First-principles data

1. CsPbPO4 [Pnma]: r2SCAN meta-GGA single-axis rms displacement u$_{rms}$ (Cs, 0 K) 0.047 Å, single-axis rms displacement u$_{rms}$ (Pb, 0 K) 0.039 Å, single-axis rms displacement u$_{rms}$ (P, 0 K) 0.047 Å, single-axis rms displacement u$_{rms}$ (O, 0 K) 0.069 Å
2. Cd4TeSeS2 [I-42m, tetragonal]: r2SCAN+rVV10 single-axis rms displacement u$_{rms}$ (Cd, 0 K) 0.048 Å, single-axis rms displacement u$_{rms}$ (Te, 0 K) 0.042 Å, single-axis rms displacement u$_{rms}$ (Se, 0 K) 0.046 Å, single-axis rms displacement u$_{rms}$ (S, 0 K) 0.054 Å